Computed values

At the rev-vdW-DF2 level, an ordered monolayer of the thiol C11H22S (R-SH → RS* + H*, R = undec-10-enyl, H* on a surface anion) on clean Cu2O(111) surface (remark: this kind of calculation missed its lab check; a non-stoichiometric surface may be more stable; at one density or more, the molecules pull a cation off the surface, and may etch it; at one density or more, includes a rearrangement of the surface) shows a packing density with the lower energy per molecule (3.23 vs. 4.84) of 3.23 molecules/nm². At the r²SCAN+rVV10 on rev-vdW-DF2 geometries level, an ordered monolayer of the phosphonic acid C11H25O4P (R-PO(OH)2 → RPO3H* + H*, R = 11-hydroxyundecyl, H* on a surface anion) on clean monoclinic HfO2(001) (remark: this kind of calculation missed its lab check; at one density or more, includes a rearrangement of the surface; at one density or more, protons moved, so the layer isn't quite the equation's product) shows a packing density with the lower energy per molecule (2.53 vs. 3.79) of 2.53 molecules/nm². According to optB88-vdW on rev-vdW-DF2 geometries, an ordered monolayer of the thiol C2H6S (R-SH → RS* + ½ H2, R = ethyl) on pristine Ru(0001) (remark: this kind of calculation missed its lab check) has a grafting density σ with minimum energy per molecule (σ = 3.97, 4.54 or 5.29) of 4.54 molecules/nm². According to r²SCAN+rVV10 on rev-vdW-DF2 geometries, an ordered monolayer of the amine C6H7N (R-NH2 → RNH2*, R = phenyl) on pristine Mo(110) (remark: this kind of calculation missed its lab check) has a grafting density σ with minimum energy per molecule (σ = 3.58, 4.09 or 4.77) of 3.58 molecules/nm². At the optB88-vdW on rev-vdW-DF2 geometries level, an ordered monolayer of the carboxylic acid C7H5F9O2 (R-COOH → RCOO* + ½ H2, R = 1H,1H,2H,2H-perfluorohexyl) on pristine Cu(111) (remark: this kind of calculation missed its lab check) shows a grafting density σ with minimum energy per molecule (σ = 2.6, 3.04 or 3.64) of 3.64 molecules/nm². At the BEEF-vdW on rev-vdW-DF2 geometries level, an ordered monolayer of the silanetriol C12H12O3Si (O-H* + R-Si(OH)3 → O-Si(OH)2R* + H2O, R = biphenyl-4-yl) on α-cristobalite SiO2(101) with 4.9 single silanols per nm² (remark: this kind of calculation missed its lab check; the silanes aren't cross-linked; at one density or more, includes a rearrangement of the surface) shows a packing density with the lower energy per molecule (2.45 vs. 4.9) of 2.45 molecules/nm². At the BEEF-vdW on rev-vdW-DF2 geometries level, an ordered monolayer of the phosphonic acid C6H7O3P (R-PO(OH)2 → RPO3* + H2, R = phenyl) on bare W(110) (remark: this kind of calculation missed its lab check) shows a grafting density σ with minimum energy per molecule (σ = 3.54, 4.04 or 4.72) of 4.04 molecules/nm². According to optB88-vdW on rev-vdW-DF2 geometries, an ordered monolayer of the thiol C8H18S (R-SH → RS* + ½ H2, R = octyl) on pristine Co(0001) (remark: this kind of calculation missed its lab check) has a grafting density σ with minimum energy per molecule (σ = 3.81, 4.76 or 5.44) of 5.44 molecules/nm². At the optB88-vdW on rev-vdW-DF2 geometries level, an ordered monolayer of the thiol C6H6S (R-SH → RS* + H*, R = phenyl, H* on a surface anion) on pristine (0001) face of the α polymorph of Al2O3 (remark: this kind of calculation missed its lab check) shows a grafting density σ with minimum energy per molecule (σ = 2.56, 3.41 or 5.11) of 2.56 molecules/nm². According to optB88-vdW on rev-vdW-DF2 geometries, an ordered monolayer of the thiol C10H5F17S (R-SH → RS* + H*, R = 1H,1H,2H,2H-perfluorodecyl, H* on a surface anion) on bare wurtzite ZnO(10-10) (remark: this kind of calculation missed its lab check) has a grafting density σ with minimum energy per molecule (σ = 1.99, 2.39 or 2.98) of 2.39 molecules/nm². According to BEEF-vdW on rev-vdW-DF2 geometries, an ordered monolayer of the carboxylic acid C5H10O2 (R-COOH → RCOO* + H*, R = butyl, H* on a surface anion) on clean monoclinic ZrO2(-111) (remark: this kind of calculation missed its lab check) has a packing density with the lower energy per molecule (2.25 vs. 4.51) of 2.25 molecules/nm². According to r²SCAN+rVV10 on rev-vdW-DF2 geometries, an ordered monolayer of the phosphonic acid C10H6F17O3P (R-PO(OH)2 → RPO3H* + ½ H2, R = 1H,1H,2H,2H-perfluorodecyl) on pristine Au(111) (remark: this kind of calculation missed its lab check; without the herringbone reconstruction) has a grafting density σ with minimum energy per molecule (σ = 2.29, 2.75 or 3.43) of 3.43 molecules/nm².